{"formula": "PbMgSSe", "sg": "P-6m2", "case": "Sb-on-S substitution (Sb_S) (next to 6 Mg), on 1 of 8 sublattice sites", "xc": "hybrid DFT (HSE06)", "remark": "doubtful: it includes the strain energy of another functional's geometry", "energy of substitution [eV]": 2.98}